First-principles data

Ti₂Ag [No. 139], Pt incorporated on the Ti sublattice (PtTi), 1 out of 18 by HSE06 => substitutional energy -0.65 eV
TaNb₂C₃ [No. 129] by HISS+SOC => calculated energy gap 0.00 eV
Ce₂Fe₂O₃S₂ [No. 139] by rMS-RPBEl (remark: doubtful) => net magnetization 0.66 μB per atom
Pt₂Ni₃ [No. 139], Ga incorporated on the Pt sublattice (GaPt), 1 out of 10 by r2SCAN => length of lattice vector a 2.663 angstrom, c lattice constant 17.69 angstrom, average bond length at the dopant site (12 nearest neighbors) 2.691 angstrom, change in average atomic volume -0.462 %
Ba₂MgGa₄Al₃ [No. 115], neutral antisite Mg on the Ba sublattice (MgBa), 30 atoms/cell by PBEsol => density of states N(E) averaged over approximately EF ± 0.4 eV 0.336 states/eV per atom
Rb₂PdH₆ [No. 225], Ba incorporated on the Rb sublattice (BaRb), 1 out of 8 by PBEsol (remark: doubtful) => total spin moment ms of the cell 0.090 Bohr magnetons, max. atomic spin moment ms 0.004 Bohr magnetons
Ti₄Co₃ [No. 176], (0001) face, thickness t = 8.4 Å by vdW-DF-cx (remark: doubtful: it includes the strain energy of another functional's geometry) => surface energy γ 2.63 J/m2
Sc₂Co₃CuAu₃ [No. 8] by PBEsol => net magnetization 0.38 μB per atom
Al₂In₁₃Ga₉Se₂₄ [No. 143], dopants far apart by r²SCAN+D4 => pair interaction energy E_int (negative values indicate attraction) -0.089 eV
cubic Laves phase TiCo₂, Zn incorporated on the Ti sublattice (ZnTi), 1 out of 8 by PET-OMat-S (machine-learned potential) => substitutional energy 0.86 eV
Cs₂NiCl₅ [No. 107], neutral vacancy on the Cs sublattice (VCs), 32 atoms/cell by Hartree-Fock => total spin moment ms of the cell 3 Bohr magnetons, max. atomic spin moment ms 1.815 Bohr magnetons
D022 VPd₃, Ta incorporated on the vanadium sublattice (Ta_V), 1 out of 8 by HSEsol (remark: doubtful: the cell isn't fully relaxed) => density of states N(E) averaged over approximately EF ± 0.4 eV 0.448 states/eV per atom, spin polarization near the Fermi level 1.44 %, total spin moment ms of the cell 15.27 Bohr magnetons, max. atomic spin moment ms 2.170 Bohr magnetons
Cu₂AlTeSe₂ [No. 36], (100) face, thickness t = 11.8 Å by vdW-DF2 => density of states N(E) averaged over approximately EF ± 0.2 eV 0.674 states/eV per atom
ordered Mg₀.₅Hg₀.₅Se [No. 122], (110) face, thickness t = 8.5 Å by HSE06 => calculated direct band gap 2.344 eV
CdNiC₂O₆ [No. 148], neutral vacancy on the C sublattice (VC), 40 atoms/cell by r²SCAN+rVV10 (remark: doubtful: the run may have ended in a false, metastable or unconverged electronic or spin state) => calculated maximum bandgap in the neighbourhood of the Fermi energy 0.850 eV, calculated energy gap between occupied and unoccupied states 0.198 eV
Ta₂Mo₉ [No. 2], (100) face, thickness t = 15.5 Å by PBEsol => density of states N(E) averaged over approximately EF ± 0.2 eV 0.759 states/eV per atom
Ba2CaReO6 [I4/m], (100) surface, 8.8 Å film by HSE06 (remark: doubtful: it includes the strain energy of another functional's geometry) => surface energy γ 0.91 J/m2
Ba₂Ag₅BiS₆ [No. 12] by HSE06 (remark: doubtful: it includes the strain energy of another functional's geometry) => E_f -0.83 eV per atom
Cu₂ZnSnS₄ [No. 82], C incorporated on the S sublattice (CS), 1 out of 16 by PBEsol (remark: doubtful) => total spin moment ms of the cell 0.146 Bohr magnetons, max. atomic spin moment ms 0.036 Bohr magnetons
Ti₈ZnSb₂ [No. 12], (001) face, thickness t = 19.1 Å by r2SCAN => WF 3.73 eV
zircon-type BiVO₄, Re incorporated on the vanadium sublattice (Re_V), 1 out of 6 by mBEEF => calculated maximum bandgap in the neighbourhood of the Fermi energy 1.992 eV, calculated energy gap between occupied and unoccupied states 0.400 eV
BaAuGe [No. 194], neutral antisite Au on the Ge sublattice (AuGe), 24 atoms/cell by HSE06 => density of states N(E) averaged over approximately EF ± 0.4 eV 0.522 states/eV per atom
ordered Hf₀.₅Ti₀.₅SSe [No. 6], 2D form, 1L nanosheet by rVV10 => ionization potential (IP) 5.65 eV
Pt2SSe3 [P3m1], neutral H interstitial, 24-atom cell, from the pure elements by MS2 (remark: doubtful: it includes the strain energy of another functional's geometry) => E_f 0.84 eV
TaCu₂Zn₃ [No. 123] by PBEsol => lowest optical phonon frequency at Γ (imaginary shown as negative) 92.25 cm^-1
Y₅PtZn₄ [No. 123], (110) face, thickness t = 10.0 Å by HSEsol => density of states N(E) averaged over approximately EF ± 0.2 eV 0.729 states/eV per atom
A15 Nb₃Te, Se incorporated on the Te sublattice (SeTe), doped with 25% selenium by MS-B86bl => density of states N(E) averaged over approximately EF ± 0.4 eV 0.545 states/eV per atom
SrCa2In2Ge [Cmcm] by PET-MAD-S 1.6 (machine-learned potential) => mean atomic volume 30.3 Å³ per atom
hexagonal TiB₂ by BLYP => density of states N(E) averaged over approximately EF ± 0.4 eV 0.144 states/eV per atom
BaZnGa [No. 194], neutral vacancy on the Ga sublattice (VGa), 24-atom supercell, referenced to the pure elements by r²SCAN+SOC => E_f 1.16 eV
BaCaZn [I4mm] by PET-OMAD-S (machine-learned potential) => lowest optical phonon frequency at Γ (imaginary shown as negative) 71.85 cm^-1
TiMn2S6, neutral Mn vacancy in a sheet, 27-atom cell, from the pure elements by r2SCAN => E_f 4.61 eV